| Compound | Functional | Shear modulus [GPa] | Modulus of elasticity [GPa] |
|---|---|---|---|
| Ti3GaC2 MAX phase | r2SCAN meta-GGA | 137 | 324 |